Calculated properties

HfSnSe4 in P2/m, no. 10, freestanding sheet, N = 3 layers by PBE+D3(BJ) -> electronic density of states near the Fermi level (within about 0.2 eV) 0.229 states/eV per atom
Sc2GaAl in Cmmm by PW91 -> electronic density of states near the Fermi level (within about 0.4 eV) 0.669 states/eV per atom
Ni2Cu3 in C2/m, (001) surface, 7.9 Å film by LDA -> calculated band gap 0.00 eV
LiY3S3Te2 in P-62m, no. 189 by PBEsol -> volume per atom 37.5 A^3/atom
ordered AlP0.75As0.25 in Amm2, no. 38, Pb substitutional on Al (next to 2 As and 2 P), 6.25% Pb doping by LDA -> a 3.900 Å, lattice parameter b 7.834 Å, c 11.07 Å, average bond length at the dopant site (4 nearest neighbors) 2.660 Å, change in cell volume per atom 2.054 %
TaWS2Se2 in P3m1, P substituting for Se (site 1 of 4), 1 in 12 by PBE+D3(BJ) (remark: doubtful: the average over energy may be far from the value at the Fermi level itself, and can even change the other way) -> electronic density of states near the Fermi level (within about 0.4 eV) 0.362 states/eV per atom
ordered GaP0.5Sb0.5 in Pmn21, no. 31, (110)-oriented surface, 10.7 Å thin film by LDA -> ionization energy 4.97 eV
ordered InP0.6Sb0.4 in I-4m2, no. 119 by PBE+D3 (remark: doubtful: it includes the strain energy of another functional's geometry) -> formation energy from the elements -0.15 eV per atom
NaCrSe2 in R-3m, no. 166, (11-20)-oriented surface, 3.8 Å thin film by PBE -> mean distance to the closest neighbouring atom 2.545 Å, separation of the film's two opposite outermost atomic planes 2.233 Å, minimum atomic pair distance r_min 2.416 Å
4H-SiC in P63mc, no. 186, (10-10)-oriented surface, slab thickness 8.0 Å, H-passivated by PBE -> ionization energy 5.02 eV
Ag in Fm-3m, (111) surface, 9.6 Å film by PBE+D3(BJ) -> electronic density of states near the Fermi level (within about 0.2 eV) 0.304 states/eV per atom
InGaAlAs3 in P3m1, no. 156, (11-20)-oriented surface, 10.4 Å thin film by SCAN -> electron affinity (EA) 4.12 eV